Computed values

crystal  symmetry  method  result
Ag$_{4}$Zn$_{2}$Sn  I4/mmm  r2SCAN meta-GGA  closest Zn–Zn contact distance 2.60 Å; closest Ag–Ag contact distance 2.78 Å; Ag–Sn nearest-neighbor distance 2.97 Å
TaN  P$\bar{6}$2m  r2SCAN meta-GGA  spectral position of the reflectivity minimum 570 nm; minimum reflectance of the dip 41 %
Na4PuO4  C2/m  r²SCAN shifted to the HSE06 gap  principal refractive index at 589 nm (29° from a) 1.74; refractive index along the b axis at 589 nm 1.83; n(589 nm) at 61° from c 1.95
CsK$_{2}$Tl$_{3}$F$_{6}$  C2/m  r2SCAN meta-GGA  ⟨V$_{Bader}$⟩(Cs) 33.8 Å3; ⟨V$_{Bader}$⟩(K) 19.5 Å3; ⟨V$_{Bader}$⟩(Tl) 29.7 Å3; ⟨V$_{Bader}$⟩(F) 16.7 Å3